Simulation summary

Compound	Symmetry	Method	Remark	K_0 [GPa]
Mg2FeTaO6	R3	PBEsol	not the ground state	166
SrCoN2	Cmce	PET-OMat-S (machine-learned potential)	-	87